Simulation summary

A sheet of TiSe2 (on the lattice of HfSe2) was studied in HSE06, where its theoretical band gap equals 0.75 eV.